* Hf2ZrMoSi2 [No. 42]: HSE06 density of states N(E) averaged over approximately E_F ± 0.2 eV 0.530 states/eV per atom
* NbSiAs [No. 129], -1% biaxial strain in the (110) plane: r2SCAN density of states N(E) averaged over approximately E_F ± 0.2 eV 0.182 states/eV per atom, isotropically averaged Drude plasma energy 2.226 eV, ρ_0λ averaged over transport directions 46.64 10⁻¹⁶ Ω m², strain energy per atom 4.079 meV/atom, half-trace of the in-plane stress tensor (compression negative) -4.135 GPa
* TiSi [No. 123], on the lattice of TiAl: HSE06 density of states N(E) averaged over approximately E_F ± 0.2 eV 0.405 states/eV per atom
* Hf3TiCN3 [No. 156]: HSE06 density of states N(E) averaged over approximately E_F ± 0.2 eV 0.215 states/eV per atom